DFT results

B on Ga's site next to a vacancy of As in zinc-blende GaAs [F-43m] (charge 0, spin 1/2, about Cs symmetry, nucleus: Ga with 4 As at 2.44 to 2.49 Å, 3.9 Å from the atom with the most spin, mean of 2 alike) was studied in PBEsol on HSE06 geometries (remark: this charge is never the stable one), where its net unpaired spin inside the atomic Voronoi polyhedron equals 0.008 electrons.
Within PBEsol on rescaled r2SCAN geometries, a suspended 0.57 nm diameter [100]-oriented nanowire of OsSi [Pm3̄m, no. 221] (6 atoms per unit cell, composition Os₃Si₃) (remark: not checked against measurements) is found to have a per-atom excess energy E_exc vs. bulk (0 K) of 1.624 eV atom⁻¹ and an effective surface energy γ_eff at 0 K (excess energy per nominal area) of 2.95 J/m2.
Within r2SCAN-D4//ωB97X-D3(BJ), the reactant complex of the gas-phase protolysis Ti(N(CH3)2)2Cl2 + CH3OH → Ti(N(CH3)2)(CH3O)Cl2 + HN(CH3)2 (singlet) (remark: not checked against measurements) is found to have a relative enthalpy at 298 K (vs. separated reactants) of -39.1 kJ mol⁻¹.
Within HSE06 ΔSCF, an O atom (bonded to 1 Ga at 1.88 Å, 2 Zn at 1.97 to 2.02 Å and 1 Hf at 2.30 Å; 2.6 Å from the defect's centre; 0.8 Å into the amorphous InGaZn4O7 from the interface) at an O vacancy with added F (charge +1; 1.8 Å into the amorphous HfO2 from the interface) in a stack of a-HfO₂-coated a-InGaZn₄O₇ (remark: atoms' shifts narrowly missed their lab check; one small model of the interface) is found to have an O 1s core-electron binding energy shift (ΔCEBE), zeroed at the interior average of the amorphous InGaZn₄O₇ film without the defect of 0.62 eV.
the Si-O hydrolysis step in acidic wet etching of SiO₂ (modeled by the SiF₃-OSiH₃ cluster) with aqueous H₃O⁺ (no explicit water beyond the model, etchant concentration 1 mol·L⁻¹, associative mechanism) was studied in ωB97M-V/C-PCM//B3LYP-D4 (remark: this method missed its lab check; with so few waters the separated reactants lie too high, so the etchant seems too reactive), where its relative Gibbs energy of TS1 (Si-O bond forming and H transfer, 25 °C, separated reactants taken as zero) equals 91.8 kJ mol⁻¹, its Gibbs free energy of the intermediate (adduct) relative to the separated reactants at 25 °C equals 55.4 kJ mol⁻¹, its ΔG(separated reactants → TS2) for Si–O bond cleavage with transfer of hydrogen at 25 °C equals 99.5 kJ mol⁻¹ and its ΔG of the product complex vs. separated reactants (25 °C) equals 40.0 kJ mol⁻¹.
Within DFT-r2SCAN, titanium at a Σ5 (001) twist grain boundary in face-centered cubic copper (Cu-site substitution, solute areal density 3.13 nm⁻²) is found to have a minimum Ti–Cu separation of 2.66 Å, a Bader partial charge on the Ti solute of 1.40 e and a GB expansion along the plane normal, referenced to the clean GB of 0.11 Å.
Within DFT-r2SCAN, a Zn atom (with a share of the trapped electrons; neighbours O at 1.92, 1.95 and 2.29 Å; nearest metal Zn at 2.43 Å; 2.55 Å from the defect) at interstitial H (charge -1; as a hydroxyl; nearest metals Zn at 2.4 Å, Zn at 2.4 Å, Zn at 2.5 Å, Zn at 2.6 Å and Zn at 2.6 Å) in amorphous In-Zn oxide (In:Zn = 1:5) (remark: a learned potential made the glass; it may ionize in a larger cell; metals trap two of the electrons, and in HSE06 such forms are almost never as stable as charge +1; includes a lasting rearrangement of the glass) is found to have a Δn_s in the atomic sphere relative to the same atom without the defect of 0.10.
Mg on Al's site next to O on N's site in wurtzite AlN [P63mc] (charge +1, spin 1/2, about Cs symmetry, nucleus: Mg with 3 N at 1.98 to 2.21 Å and 1 O at 2.02 Å, part of the defect, 2.21 Å from the atom with the most spin) was studied in DFT-HSE06 (remark: the isotropic part lacks core polarization), where its smallest-magnitude principal value of the ²⁵Mg hyperfine tensor equals 6.32 MHz, its ²⁵Mg principal hyperfine coupling constant of intermediate magnitude equals 12.4 MHz and its largest-magnitude principal value of the ²⁵Mg hyperfine tensor equals 12.5 MHz.
Within r2SCAN+rVV10, a lone Mn ad-atom on Nb(100) (remark: functionals disagree on its spin) is found to have a shortest distance to an Nb atom at the transition state of the lowest-barrier hop of 2.36 Å, a Δz from the clean surface's topmost atom, at the saddle point of the hop with the lowest activation energy of 1.12 Å, a Bader charge at the saddle point of the lowest-barrier hop of -0.30 e and a magnitude of the adatom's Hirshfeld magnetic moment (spin only) at the easiest hop's transition state of 3.55 μ_B.
Within DFT-r2SCAN, Na interstitial at the perfect screw (0°) dislocation in SiC [F4̄3m, no. 216] (Burgers vector 1/2⟨110⟩, line along ⟨110⟩, core structure: glide set, reconstructed with a double period, one defect per 12.3 Å of line) is found to have a d_NN(Na) at the dislocation core, q = +1 of 2.16 Å, a q_Löwdin(Na) at the dislocation core, defect charge q = +1 of 0.80 e, a distance of the lowest-energy site from the dislocation core centre, charge state +1 of 1.0 Å and an excess Voronoi volume of its most stable site in the clean dislocation core, for charge state +1 of 5.2 %.
A C atom (in CH3; bonded to 3 H, and to 3 Mo of the surface) of the adsorbed product of the step InMe3 → InMe2* + Me* on 0.5 ML O(3-fold hollow)/Mo(110)-(2×1) (adsorbed at a surface density of 0.89 × 10¹⁴ per cm²) was studied in PBEsol ΔSCF on r2SCAN+rVV10 geometries (remark: its lab check passed, but had no case like this; the product may have lower forms), where its BE(C 1s) relative to the Fermi edge with single-line experimental calibration equals 283.94 eV.
Within PBEsol on rescaled r2SCAN geometries, the C-O pair (C off-centre on a vacant Ni site and O off-centre on a vacant Ni site) in NiSi [Pnma] (MnP type structure, 96-site supercell, 3.21 Å apart, on lattice sites 3.34 Å apart, sharing 1 host neighbour, C beside 4 Si and 1 Ni, O beside 3 Si) (remark: not checked against measurements; may include binding to the vacancies beside the guests; the interaction reaches far, so further shells and periodic images may matter) is found to have an E_bind (> 0 attractive, < 0 repulsive) of -0.223 eV.
Sc in place of one Rh atom 4.5 Å below the stepped Rh(211) surface was studied in rev-vdW-DF2 (remark: this method missed its lab check on pure metals), where its substitutional energy of Sc at the Rh site (μ_Sc and μ_Rh from the pure solids) equals -1.89 eV.
*AlH₃ → *AlH₂ + *H on Ni₂Al₃(101̄1) (Al-terminated) was studied in harmonic transition-state theory on optB88-vdW//rev-vdW-DF2 (remark: the same calculation in rev-vdW-DF2 missed its lab check on barriers), where its log10 k_fwd (s⁻¹) at 200 °C equals 9.9, its log10 k_fwd (s⁻¹) at 300 °C equals 10.7, its log10 k_fwd (s⁻¹) at 400 °C equals 11.2, its base-10 logarithm of the per-site reverse rate constant in s⁻¹ at 300 °C and unit coverages equals 9.8 and its log10 of the reactive sticking probability at 300 °C equals 0.0.
Within optB86b-vdW on r2SCAN geometries, Rh migration by the vacancy mechanism in TiN [Fm-3m] (on N's site, paired with a vacancy of N, rich limits set by the pure elements or spontaneous vacancies, ignoring other compounds) (remark: the same calculation in r2SCAN missed its lab check; diffusion in real samples may be far faster) is found to have an E_a for diffusion, equilibrium c_v, Ti-rich of 3.32 eV and an E_a for diffusion, equilibrium c_v, N-rich of 5.83 eV.
an As vacancy near the pseudomorphic Al₀.₂₅Ga₀.₇₅As/GaAs(001) interface (at a depth of 7.8 Å in the Al₀.₂₅Ga₀.₇₅As from interface 2, with 1 Al + 3 Ga as nearest neighbors) was studied in DFT-r2SCAN (remark: one site in one model; the same calculation in HSE06 missed its lab check), where its E(+1/-1) − E_V, with E_V of GaAs equals 0.40 eV.